Q: What does PBEsol give for elpasolite Cs2LiLaCl6 (Fm-3m) (+1.5% shear strain between [001] and [110])?
A: The mean electronic relative permittivity is 3.025 and the long-wavelength refractive index (mean over directions) is 1.739.

Task: estimate the revPBE result for Al₂ScN₃ (No. 156).
Answer: mean electronic relative permittivity 5.427, long-wavelength refractive index (mean over directions) 2.329 and birefringence (extraordinary less ordinary index) -0.016